Q: What does DFT-r2SCAN give for PtSn4-type IrSn4 ((010) in-plane biaxial strain of -2.4%)?
A: The largest Ir–ligand distance in the first coordination shell is 2.747 Å and the strain along the (010) plane normal is 1.915 %.

Task: estimate the DFT-r2SCAN result for TiTaIrNi5 in Pmm2 ((010) in-plane biaxial strain of -1.5%).
Answer: largest Ir–ligand distance in the first coordination shell 2.646 Å and strain along the (010) plane normal 1.429 %

Task: estimate the DFT-r2SCAN result for Hf2TiIrO8 in C2/m ((001) in-plane biaxial strain of -4.5%).
Answer: largest Ir–ligand distance in the first coordination shell 2.027 Å and strain along the (001) plane normal 5.760 %

Q: What does DFT-r2SCAN give for MgIrSn2 in Cmcm?
A: The largest Ir–ligand distance in the first coordination shell is 2.939 Å.